{"compound": "NaHgSbS4", "space_group": "I-4", "method": "HSE06", "calculated smallest direct gap [eV]": 2.705}
{"compound": "InAlSb2", "space_group": "P3m1", "system": "-1.5% biaxial strain in the (0001) plane", "method": "HSE06", "calculated smallest direct gap [eV]": 1.093}
{"compound": "B3 MgSe", "system": "-1.2% (001) biaxial strain", "method": "HSE12", "calculated smallest direct gap [eV]": 3.961, "expt.": "unstrained MgSe (zincblende, F-43m): band gap 4.0 eV"}
{"compound": "CsRbTlInO4", "space_group": "P2/m", "method": "HSE06", "calculated smallest direct gap [eV]": 2.634}
{"compound": "SnIn2SrO6", "space_group": "No. 146", "method": "r2SCAN", "calculated smallest direct gap [eV]": 2.227}
{"compound": "InGa3AlSb5", "space_group": "R3m", "method": "HSE06", "calculated smallest direct gap [eV]": 0.443}
{"compound": "Al2BAs3", "space_group": "No. 156", "method": "MN12-SX", "calculated smallest direct gap [eV]": 1.198}
{"compound": "Al2Ga2In3As7", "space_group": "No. 160", "system": "lattice parameters set to In3Ga2Al2P7 values", "method": "HSE06", "calculated smallest direct gap [eV]": 1.330}
{"compound": "Cd3ZnTe4", "space_group": "P-43m", "method": "HSE06", "calculated smallest direct gap [eV]": 1.661}
{"compound": "PbHgS2", "space_group": "Amm2", "system": "on the lattice of PbSnS2", "method": "HSE06", "remark": "doubtful: the gap is so narrow that the bands may be crossed or inverted", "calculated smallest direct gap [eV]": 1.427}
{"compound": "CaLi2Na2P2", "space_group": "No. 166", "system": "under uniaxial strain of -1.6% in the [1-100] direction", "method": "HSE06", "calculated smallest direct gap [eV]": 1.998}
{"compound": "Hf2BiNaO6", "space_group": "No. 146", "system": "under uniaxial strain of +2% in the [11-20] direction", "method": "LDA", "calculated smallest direct gap [eV]": 3.255}
{"compound": "15R-SiC", "space_group": "No. 160", "system": "under uniaxial strain of -0.8% in the [11-20] direction", "method": "AM05", "calculated smallest direct gap [eV]": 3.110, "expt.": "unstrained SiC (3C, F-43m): smallest direct gap 6.0 eV (298 K)"}
{"compound": "HgSb2Te2Cl2", "space_group": "C2/m", "method": "WC", "calculated smallest direct gap [eV]": 0.555}
{"compound": "Hg2Mg2S3Se", "space_group": "No. 160", "system": "-1% (11-20) biaxial strain", "method": "r2SCAN", "calculated smallest direct gap [eV]": 0.619}
{"compound": "Zn3S2Se", "space_group": "R3m", "system": "+4.5% biaxial strain in the (0001) plane, other dimensions held", "method": "PBEsol", "calculated smallest direct gap [eV]": 1.329}
{"compound": "ordered Sc0.8In0.2N", "space_group": "No. 87", "method": "HISS+SOC", "calculated smallest direct gap [eV]": 3.038, "hole mass (harmonic mean over directions) [m_e]": 0.464}
{"compound": "NaAsF6", "space_group": "R-3", "method": "HSE06@PBE", "calculated smallest direct gap [eV]": 7.607}
{"compound": "Sr3PbS4", "space_group": "Pmmm", "system": "on the lattice of Sr3PbSe4", "method": "rev-vdW-DF2", "calculated smallest direct gap [eV]": 2.314}
{"compound": "Ge2BiAsSe5", "space_group": "No. 8", "method": "r2SCAN", "calculated smallest direct gap [eV]": 0.378}
{"compound": "K2CsOCl", "space_group": "No. 127", "method": "v2-sregTM", "calculated smallest direct gap [eV]": 0.590}
{"compound": "AlLaLi2Te4", "space_group": "No. 10", "method": "HISS", "calculated smallest direct gap [eV]": 1.089}
{"compound": "Cu2SrSiSe4", "space_group": "No. 121", "system": "lattice parameters set to CaCu2SiSe4 values", "method": "r2SCAN+rVV10", "calculated smallest direct gap [eV]": 1.807}
{"compound": "HfCu2Rb2S4", "space_group": "No. 21", "method": "HSEsol", "calculated smallest direct gap [eV]": 3.489}
{"compound": "Al2SiS", "space_group": "No. 122", "system": "uniaxial ε_[100] = +2%, ε_⊥ = 0", "method": "HSE06", "calculated smallest direct gap [eV]": 2.137}
{"compound": "ZrKRbF6", "space_group": "No. 149", "method": "SCAN", "calculated smallest direct gap [eV]": 7.663}
{"compound": "ordered In0.4Al0.6P", "space_group": "No. 44", "method": "HSE06", "calculated smallest direct gap [eV]": 2.337}
{"compound": "ZnS", "space_group": "No. 156", "system": "+1.6% (0001) biaxial strain", "method": "GW (G0W0 from PBE)", "calculated smallest direct gap [eV]": 3.187, "expt.": "unstrained ZnS (zincblende, F-43m): band gap 3.7 eV (300 K)"}
{"compound": "PbTl2HgBr4", "space_group": "No. 12", "method": "HSE06", "calculated smallest direct gap [eV]": 2.932}
{"compound": "Bi2SrS6", "space_group": "No. 162", "system": "under uniaxial strain of -1% in the [1-100] direction", "method": "HSE06", "calculated smallest direct gap [eV]": 0.872, "energy relative to the unstrained cell [meV/atom]": 0.307, "uniaxial stress, positive in tension [GPa]": -0.352}
{"compound": "Sn3AsO4F3", "space_group": "No. 146", "system": "lattice parameters set to Sn3PO4F3 values", "method": "WC", "calculated smallest direct gap [eV]": 2.789}
{"compound": "GaBP2", "space_group": "No. 115", "method": "evGW0@r2SCAN", "calculated smallest direct gap [eV]": 1.652}